Computed values

Formula	Space group	System	Theory	Remark	Result
B2Al4N5As	P3m1	-	HSE	-	calculated band gap 0.00 eV
HgMg3Te4	Amm2	-2% uniaxial strain along [001]	r²SCAN	-	volume 34.1 Å³ per atom
potassium rubidium lithium iodide KRbLi2I4	Amm2, no. 38	-	DFT-LDA	doubtful: the cell and its end members may not have kept one structure	energy of mixing from RbLiI2 and KLiI2 in the Cmcm structure 1.263 meV/atom
LiNbOsSi	F-43m	-	HSE03	-	mean electron mass 0.31 electron masses
RuNiGaMg intermetallic	Pmmm, no. 47	-	PET-OMat-S (machine-learned potential)	without LO-TO splitting	top optical phonon 366 cm⁻¹
SrCaAlGa	F-43m	-	DFT-LDA	-	energy of formation -0.29 eV per atom
PdPtAuCu2 intermetallic	Cm, no. 8	at 10 GPa	r²SCAN	-	volume 13.6 Å³ per atom
Sn2S2SeTe	P1, no. 1	-	rVV10	-	density of states within about 0.4 eV of the Fermi level 0.275 states/eV per atom; highest zone-centre vibration of the computed cell 266.7 cm⁻¹
ordered GaSb0.25P0.75	P-43m, no. 215	-	MS-PBEl	-	energy of mixing from GaP and GaSb in the F-43m structure 66.12 meV/atom
RbLiS	P4/nmm	-	HSE06+BSE	-	refractive index at 589 nm with excitons 2.175
titanium aluminum carbide Ti2AlC	R-3m, no. 166	-	WC	-	density of states within about 0.2 eV of the Fermi level 0.381 states/eV per atom; mean Fermi velocity 3.879 10⁵ m/s
RbCaSbI6	P312	+1.5% biaxial strain in the (0001) plane, other dimensions held	HSE	-	calculated band gap 3.27 eV
BaRhInSn intermetallic	R3m, no. 160	-	PET-OMat-S (machine-learned potential)	-	elastic constant C44 20.68 GPa; Poisson's ratio (Hill average) 0.337; longitudinal speed of sound in a polycrystal 3.357 km/s; transverse speed of sound in a polycrystal 1.663 km/s; elastic Debye temperature 180.7 K
Ti4AsSiN2	P-6m2, no. 187	-	PET-OMat-S (machine-learned potential)	-	lowest optical phonon at the zone centre (negative if imaginary) 119.9 cm⁻¹
Ga2AlIn2As5	R3m	-	HISS	-	mean electron mass 0.07 electron masses
CaSiO3	Imma, no. 74	-	HLE17	-	calculated band gap 4.45 eV